DFT results

compound  space group  case  functional  remark  highest zone-center phonon frequency [cm⁻¹]
Cd7S4Te3  R3m, No. 160  -  Stillinger-Weber (force field)  without LO-TO splitting  360
CsRhTe2 (cesium rhodium telluride)  R-3m, No. 166  -  GGA-PBEsol  without LO-TO splitting  196
intermetallic CaPdCu4  F-43m, No. 216  in the CaPdAg4 lattice  HSE  without LO-TO splitting  138
Bi3SbS3Te3  Pm, No. 6  uniaxially strained by -1.6% along [010]  SevenNet-0+D3(BJ) (machine-learned potential)  without LO-TO splitting  214
ordered Mg0.6Zn0.4O  C2/m, No. 12  (010)-plane biaxial strain: -0.75%  HSE  without LO-TO splitting  586
intermetallic Ba2Rh  P-3m1, No. 164  in the Ba2Au lattice  r²SCAN  without LO-TO splitting  91
CaRu2Sb2 (calcium ruthenium antimonide)  I4/mmm, No. 139  -  GGA-PBEsol  without LO-TO splitting  256
CuPb2As3  Cc  +3% biaxial strain in the (010) plane  PET-MAD-S 1.6 (machine-learned potential)  without LO-TO splitting  225
Rb2PbSe2O8  R-3m, No. 166  -  MACE-MPA-0 (machine-learned potential)  without LO-TO splitting  833
CaNiPdSi2 (calcium nickel palladium silicide)  I-4m2, No. 119  -  GGA-PBEsol  without LO-TO splitting  389
hcp Pt  -  -  GGA-PBEsol  without LO-TO splitting  183
Zr2NiSi2 (zirconium nickel silicide)  Immm, No. 71  -  HSE  without LO-TO splitting  383
intermetallic Ti3Sn  Pm-3m, No. 221  -  PET-MAD-S 1.6 (machine-learned potential)  without LO-TO splitting  254
intermetallic HfScZn2  Fm-3m, No. 225  -  r²SCAN  without LO-TO splitting  230
ScPt2Zn  I4/mmm  -1.5% uniaxial strain along [100]  r²SCAN  without LO-TO splitting  272
AgInI4 (silver indium iodide)  I-4, No. 82  at p = 3 GPa  PET-MAD-S 1.6 (machine-learned potential)  without LO-TO splitting  190
In2AlGaN2Sb2  Pm  -  GGA-PBEsol  without LO-TO splitting  821
TaRh  Cmcm  -  GGA-PBEsol  without LO-TO splitting  227
HgZnSSe  R3m  -  Stillinger-Weber (force field)  without LO-TO splitting  423
MnFe3Ni2Ge2  Fmmm  -  PET-OMat-S (machine-learned potential)  without LO-TO splitting  295
MgRuCuSn  F-43m  -  HSE03  without LO-TO splitting  272
Pb3ZnS2Se2  R3m, No. 160  in the Pb3CdS2Se2 lattice  r²SCAN  without LO-TO splitting  233
Au2N2C2SO  Pm, No. 6  -  HSE06+D3  without LO-TO splitting  2327
ordered ScAl0.25Ga0.75  Cm, No. 8  at p = 20 GPa  PET-OMAD-S (machine-learned potential)  without LO-TO splitting  428
BaHfP2 (barium hafnium phosphide)  R-3m, No. 166  -  GGA-PBEsol  without LO-TO splitting  317
intermetallic LiPtIn2  Fm-3m, No. 225  -  GGA-PBEsol  without LO-TO splitting  306
La3In2Si (lanthanum indium silicide)  P-3m1, No. 164  -  HSE  without LO-TO splitting  187
CsKLa2O4 (cesium potassium lanthanum oxide)  P-6m2, No. 187  -  GGA-PBEsol  without LO-TO splitting  429
KInS  Pnma  -  GGA-PBEsol  without LO-TO splitting  215
Li3ClI2  Imm2, No. 44  (001)-plane biaxial strain: -1.5%  GGA-PBEsol  without LO-TO splitting  367
FeGe2  I4/mcm  at 6 GPa  r²SCAN  without LO-TO splitting  344
Zn6S5Te  P3m1, No. 156  -  GGA-PBEsol  without LO-TO splitting  339